Calculated properties

Crystal & Space group & Case & Functional & Remark & Result \\
\hline
Bi adatom on freestanding monolayer 1T-ZrSe$_{2}$ & - & - & rev-vdW-DF2 & - & equilibrium charge state at midgap 1 e \\
amorphous SiO2 with 4.1 Si-CH3 per nm² & - & F atom (bonded to Hf; F-Hf 1.90 Å; one of 2 alike) of intact adsorbed HfF4, coverage 0.69 per nm² & r2SCAN+rVV10 & one small patch, and a learned potential made the glass & height h above the top non-H atom of the adsorbate-free slab 1.1 Å \\
Si-O bond scission in Si(CH$_{3}$)(OH)$_{2}$-OSiH$_{3}$ (low-k OSG cluster model) by aqueous HF in the presence of HCl & - & with 3 extra water molecules treated explicitly, 1 mol L⁻¹ preassembled etchant, via an associative pathway & PBE0-D3(BJ)/SMD//B3LYP-D4 & this method missed its lab check & Gibbs energy of activation at 25 °C taken as the largest increase from the reactants or any preceding minimum 64.7 kJ mol⁻¹; common logarithm of the transition-state theory (TST) rate per bond per second with 1 molar pre-associated etchant at 25 °C 1.5 \\
the gas-phase dissociative ionization e⁻ + Rh(C5Me5) → Rh⁺ + C5Me5 + 2 e⁻ & - & - & ωB97M-V//ωB97X-D3(BJ) & not checked against measurements; an atom's spin-orbit lowering may be too small & thermochemical threshold at 0 K 10.16 eV \\
InAl$_{7}$N$_{8}$ & Cm, no. 8 & interstitial nickel, alloy with ordered site occupancies & DD-RSH-CAM & - & nearest-neighbour Ni–N distance, charge state +2 2.02 Å; nearest-neighbour Ni–N distance, charge state +1 1.89 Å; nearest-neighbour Ni–N distance, charge state 0 1.95 Å \\
the aqueous cleavage of the B-O bond of [B(OH)F2-OSiH3]⁻ (a cluster model of borosilicate glass) by acid hydrolysis with H3O⁺ & - & 3 further explicit waters, etchant at 1 mol/L, dissociative path & PBE0-D3(BJ)/SMD//B3LYP-D4 & this method missed its lab check; no saddle was found, so a constrained structure stands in for it & G$_{rel}$(TS2) at 25 °C (B–O bond making, isolated reactants = 0) 50.5 kJ mol⁻¹ \\
bare Cu(111) slab & - & Cl atom (bonded to Mo, and to Cu of the surface; one of 2 alike) of intact adsorbed MoOCl4, coverage 1.14 × 10¹⁴ cm⁻² & r2SCAN ΔSCF on r2SCAN+rVV10 geometries & its lab check passed, but had no case like this; at best metastable, as a reacted form is lower & BE(Cl 2p3/2) relative to the Fermi edge with single-line experimental calibration 198.50 eV \\
Ru(0001) (clean surface) & - & reaction MoCl5 → MoCl4* + Cl* at a full inhibitor layer of 3-hexyne (bound by hexyne → C6H9* + ½ H2; 3.2 per nm²), less one molecule per cell,, lateral cell area: 1.57 nm² & rev-vdW-DF2//r2SCAN+rVV10 & not checked against measurements; an unconfirmed saddle; its electronic state is in doubt & activation barrier from the adsorbed state 0.49 eV \\
Mg in place of Ti paired with a vacancy of O at the head-to-tail 90° domain wall on (101) in tetragonal PbTiO3 & - & charge 0, defect at (0.5, 0.5, 0.5) and (0.5, 0.5, 0) of the non-polar parent's cell, one defect per 89 Å² of wall & r2SCAN+rVV10 & - & distance from Mg to its nearest bonded neighbor at the lowest-energy domain-wall site 1.94 Å; QTAIM (Bader) net charge of Mg at its lowest-energy position at the domain wall 1.75 e; shortest bond length of Mg in the energetically favored domain 1.94 Å; Bader charge on Mg in the energetically favoured domain 1.75 e \\
rutile TiO$_{2}$ supercell (16 formula units) containing 1 oxygen vacancy and 1 Sr substituting for Ti & - & stress-free Cm structure, most stable atomic arrangement found & PBEsol & not checked against measurements; the rutile cell is partly reconstructed; the rutile cell can't hold a distortion that may lower it & lowest non-acoustic phonon frequency at the gamma point (47-atom cell, LO-TO splitting omitted) 60 1/cm; max. optical phonon freq. at Γ (47-atom cell, no NAC) 871 1/cm \\
clean molybdenum (110) surface & - & reaction WF6 → WF5* + F* (dissociative adsorption), 1.12 nm² slab cell & r2SCAN+rVV10 & other bonds change too & ΔZPE of reaction (separated reactants → product) -0.03 eV \\
hydroxylated bixbyite Y$_{2}$O$_{3}$(111) (3.1 bridging OH per nm²) with adsorbed H$_{2}$O & - & undissociated, 0.52 molecules/nm² & r2SCAN+rVV10 & not checked against measurements; at best metastable, as a reacted form is lower in r2SCAN+rVV10; a bond of the surface opens & ΔE$_{ads}$ (negative means binding) -1.07 eV \\
non-crystalline InGaZnO$_{4}$ formed by cooling at 270 kelvin per picosecond & - & O atom (of a hydroxyl; neighbours In at 2.15 Å (which has 5 O), In at 2.18 Å (6 O), In at 2.43 Å (7 O); H at 0.978 Å; 0.98 Å from the defect) at interstitial H (charge +1; as a hydroxyl; nearest metals In at 2.6 Å, In at 2.7 Å, In at 2.8 Å, Ga at 2.8 Å and Zn at 2.9 Å) & r2SCAN & not checked against measurements; a learned potential made the glass; includes a lasting rearrangement of the glass; without the cell's charged background, about 0.2 eV higher per unit of positive charge; with the core hole its sign may differ & O 1s binding energy shift without final-state effects, relative to the O average in the defect-free film 0.75 eV; O 1s binding energy shift in the initial-state approximation, relative to the same atom without the defect 1.03 eV \\
Al$_{2}$O$_{3}$(0001) (α phase, clean surface) & - & surface Al atom (bonded to 3 O, and to C of the adsorbate; 0.4 Å above the adsorbate-free surface's top heavy atom; one of 3 alike) beside intact adsorbed AlMe3, coverage 0.73 × 10¹⁴ cm⁻² & r2SCAN on r2SCAN+rVV10 geometries & at best metastable, as a reacted form is lower & ground-state QTAIM charge of Al 2.46 e; final-state Bader charge of Al, including the core-hole charge 2.85 e \\
formation of [In(NO$_{3}$)$_{2}$(H$_{2}$O)$_{4}$]⁺ from [In(NO$_{3}$)(H$_{2}$O)$_{5}$]²⁺ and NO$_{3}$⁻ with release of H$_{2}$O in aqueous solution & - & ligand, in any protonation state: nitrate & r2SCAN-D4/SMD//B3LYP-D4 with no outer waters & the same calculation in ωB97M-V/SMD missed its lab check; the method's mean absolute error on like measurements is 8.8 log units & log10 of the stability constant at 25 °C 2.0 \\
gas-phase dissociative electron attachment e⁻ + Zr(NCO)(OMe)3 → Zr(NCO)(OMe)2⁻ + OCH3 & - & - & B2GP-PLYP-D3(BJ)//ωB97X-D3(BJ) & not checked against measurements & thermochemical threshold at 0 K 4.34 eV \\
the aqueous cleavage of the Si-Si bond of Si(SiH3)(OH)2-SiH3 (a cluster model of silicon) by NH3 & - & 3 further explicit waters, etchant at 1 mol/L, associative path & r2SCAN-D4/SMD//B3LYP-D4 & this method missed its lab check & ΔG(separated reactants → product complex) at 25 °C -52.7 kJ mol⁻¹ \\
epitaxial Ir strained to the in-plane lattice of Cu(110) & - & 2 ML & r2SCAN+rVV10 & - & work function, φ 5.47 eV; d$_{min}$(first layer–Cu_sub) 2.66 Å; Bader charge q per atom, first atomic layer -0.16 e; absolute Hirshfeld spin moment per atom of the top layer 0.00 μB; surface-layer d-band centre with respect to the Fermi level -2.64 eV \\
hydrolytic scission by liquid water of the silicon–nitrogen bond in SiH(NH$_{2}$)$_{2}$-NHSiH$_{3}$ (a cluster representing hydrogen-rich nitride or polysilazane) & - & 3 additional explicit water molecules, pure water, associative mechanism & ωB97M-V/SMD//B3LYP-D4 & this method missed its lab check & electronic energy ΔE of the prereaction complex referenced to the free reactants -40.8 kJ mol⁻¹; electronic energy of TS1 (Si–O bond formation) relative to the isolated reactants 28.4 kJ mol⁻¹; electronic energy of intermediate 1 (adduct) referenced to the infinitely separated reactants -74.9 kJ mol⁻¹; relative electronic energy of TS2 (H transfer, separated reactants as zero) -26.0 kJ mol⁻¹; electronic energy change on forming the second intermediate (an adduct) from the isolated reactants -36.3 kJ mol⁻¹; E$_{elec}$(TS3, H transfer) − ΣE_elec(isolated reactants) -30.2 kJ mol⁻¹ \\
two-Si-backed N dangling-bond trap near the Si$_{3}$N$_{4}$-on-Si(001) interface & - & 3.0 Å into the amorphous Si3N4 from interface 1, total charge 0, reaction: N• + H2 → N-H + H & r2SCAN + transition-state theory with a kT/h prefactor & one path at one site in one model; the released atom ends up bonded, not free; an end point may not be fully relaxed; not checked against measurements & log10(k$_{rev}$/s⁻¹) with zero-point energy correction at 125 °C 1.7; log10(k$_{rev}$/s⁻¹) with zero-point energy correction at 400 °C 6.5 \\
TaPd$_{2}$ & Immm, no. 71 & - & PBEsol & not checked against measurements & total Fermi surface area, summed over both spins 33.4 Å⁻²; ⟨v$_{F}$⟩ 5.90 ×10⁵ m/s; N(E$_{F}$) 0.591 states/(eV atom) \\
gas-phase ion-pair formation e⁻ + AlMe2(NMe2) → AlMe2⁺ + NMe2⁻ + e⁻ & - & - & B2GP-PLYP-D3(BJ)//ωB97X-D3(BJ) & not checked against measurements & thermochemical threshold at 0 K 9.71 eV \\
an isolated pair of neutral Ca and Bi atoms & - & lowest electronic state found, relative to the separate atoms & scalar-relativistic LDA & not checked against measurements & interaction energy at a separation of 0.3 Å 9434.9 eV; interaction energy at a separation of 0.35 Å 6348.6 eV; interaction energy at a separation of 0.4 Å 4380.5 eV; interaction energy at a separation of 0.45 Å 3108.7 eV; interaction energy at a separation of 0.5 Å 2273.7 eV; interaction energy at a separation of 0.6 Å 1292.4 eV \\
gas-phase dissociative ionization e⁻ + SiH2(NMe2) → SiH2 + NMe2⁺ + 2 e⁻ & - & - & CCSD(T)//ωB97X-D3(BJ) & not checked against measurements; a ground state's spin is unsure; the ion is taken intact, though it has a lower isomer & thermochemical threshold at 0 K 11.92 eV \\
2H-phase WS$_{2}$ (P63/mmc) with 4.17% Ta-for-W substitution (dopant concentration 7.7×10²⁰ cm⁻³) & - & ordered uncharged dopants in a bulk layered crystal, r2SCAN+rVV10-optimized lattice of the undoped material, spin-orbit effects ignored & LAK on r2SCAN+rVV10 geometries & not checked against measurements & cell volume times rms matrix element of the dopant potential between valence states separated by 0.66 Å⁻¹ and lying 0.67 eV from the band edge 91 eV Å³ \\
titanium-doped HfO$_{2}$, antipolar orthorhombic phase (Pbca), dopant concentration 6.25% of cation sites & - & +3% biaxial strain relative to the polar phase's (001) plane, lowest-energy orientation for this phase, one Hf$_{30}$Ti$_{2}$O$_{64}$ SQS cell & r2SCAN+rVV10 & not checked against measurements & E$_{rel}$ (reference: monoclinic film) 90.0 meV per formula unit \\
gas-phase reaction GeCl2(NMe2)2 → GeCl2(NMe2) + NMe2 & - & - & ωB97M-V//PBE0-D3(BJ) & not checked against measurements & bond dissociation enthalpy (BDE) at 298 K 293.4 kJ mol⁻¹; reaction free energy at 298 K and 1 bar 233 kJ mol⁻¹; reaction free energy at 500 K and 1 bar 191 kJ mol⁻¹; reaction free energy at 700 K and 1 bar 149 kJ mol⁻¹ \\
intermediate of the gas-phase oxidative addition Ru(C2H5)Cp(CO) + CH4 → RuH(C2H5)(CH3)Cp(CO) & - & S = 0, new bonds formed and old bonds not yet broken & ωB97X-D3(BJ) & - & scissile C–H bond distance 1.14 Å; bond order (Mayer) of the C–H bond broken on going from reactants to products 0.81; separation of the ruthenium and carbon atoms between which the reaction forms a bond 2.57 Å; Mayer bond order of the Ru–C bond formed in the reaction 0.24; separation of the ruthenium and hydrogen atoms between which the reaction forms a bond 1.87 Å; Mayer bond order of the Ru–H bond formed in the reaction 0.18 \\
net deposition reaction TaBr$_{5}$ (g) + 9⁄4 Si$_{2}$H$_{6}$ (g) -> TaSi$_{2}$ (s) + 5⁄2 SiBr$_{2}$ (g) + 27⁄4 H$_{2}$ (g) & - & - & RPBE//rev-vdW-DF2 & this method missed its lab check, putting depositions too far uphill & electronic energy of reaction 1.76 eV; Gibbs free energy of reaction at 200 °C and 1 bar partial pressure of each gas -1.95 eV; Gibbs free energy of reaction at 300 °C and 1 bar partial pressure of each gas -2.64 eV; Gibbs free energy of reaction at 400 °C and 1 bar partial pressure of each gas -3.35 eV \\
amorphous In-Ga oxide (In:Ga = 1:1) & - & O atom (bonded to 3 In and 1 Ga; to 2 In and 1 Ga without the defect; 3.97 Å from the defect) at an O vacancy holding one H (charge +1; as H on metal; the missing O was bonded to 2 In and 1 Ga; nearest metals In at 1.8 Å, In at 2.0 Å, Ga at 2.8 Å, In at 3.6 Å and Ga at 3.7 Å) & HSE06 on r2SCAN geometries & such values missed their lab check; a learned potential made the glass; includes a lasting rearrangement of the glass & nuclear quadrupole coupling constant C_Q of ¹⁷O -2.32 MHz \\
aqueous-phase complex formation equilibrium [Ir(H$_{2}$O)$_{6}$]³⁺ + NO$_{3}$⁻ ⇄ [Ir(NO$_{3}$)(H$_{2}$O)$_{5}$]²⁺ + H$_{2}$O & - & ligand, in any protonation state: nitrate & ωB97M-V/SMD//B3LYP-D4 with 12 explicit outer waters & this method missed its lab check; the method's mean absolute error on like measurements is 1.8 log units & log10 of the stability constant at 25 °C -0.6; ΔG°_rxn(25 °C) 3.4 kJ mol⁻¹ \\
gaseous SiHClBr & - & name: bromochlorosilyl radical & r2SCAN-D4//ωB97X-D3(BJ) & not checked against measurements & ionisation energy (vertical) 8.83 eV; vertical first electron affinity 1.36 eV; adiabatic electron affinity 2.25 eV; first VDE of the corresponding monoanion 2.91 eV \\